Within HSE06 on r2SCAN geometries, an O atom (bonded to 3 In and 1 Zn; 2.66 Å from the defect) at an O vacancy (charge +2; the missing O was bonded to 2 In and 1 Zn; nearest metals In at 2.2 Å, Zn at 2.4 Å, In at 2.4 Å, In at 3.1 Å and Zn at 3.2 Å) in amorphous 2:1:1 indium-gallium-zinc oxide (remark: such values missed their lab check; a learned potential made the glass) is found to have an oxygen-17 quadrupolar coupling C_Q of -3.19 MHz.